## Ti2BaO4 (C2, No. 5)
r2SCAN+U results
density: 4.14 g/cm³
energy above competing phases: 190 meV/atom

## NiSi2O5 (C2/c, No. 15)
r2SCAN+U results
volume: 12.1 Å³ per atom